Computed values

According to r2SCAN on r2SCAN+rVV10 geometries, a surface O atom (bonded to H and Si, and to Ge of the adsorbate; donating an H bond to O; 0.3 Å below the adsorbate-free surface's top heavy atom) beside intact adsorbed GeH2 on α-cristobalite SiO2(101) with 4.9 single silanols per nm² (coverage 0.61 per nm²) (remark: at best metastable, as a reacted form is lower) has a Bader charge of O (ground state) of -1.46 e and a Bader charge of O (with the core hole, counting its charge) of -0.90 e.